According to PBEsol, Mg5ZnTe6 (P-31m) (remark: without LO-TO splitting) has a highest Γ-point phonon frequency of 291 cm⁻¹.
According to PBEsol, Ga4AlPAs4 (R3m, #160) (biaxially strained by -2.25% in the (0001) plane) (remark: without LO-TO splitting) has a highest Γ-point phonon frequency of 436 cm⁻¹.